First-principles data

Calculations on C on O's site next to interstitial H in monoclinic HfO2 (P21/c) (on the O site with 3 Hf neighbours at a mean 2.08 Å, net spin 0 μB at charge +3 and 1 μB at charge +2, in a metastable form at charge +3) with DD-r2SCAN (remark: it has rearranged away from the named sites; one charge is never the lowest (negative U); the carrier changes its orbital on the way; one vibration describes it poorly; the host also self-traps holes; such barriers missed their lab check, and real ones can be far lower) yield a classical hole trapping barrier from configuration-coordinate potential energy curves, defect charge +2 before capture of 0.17 eV.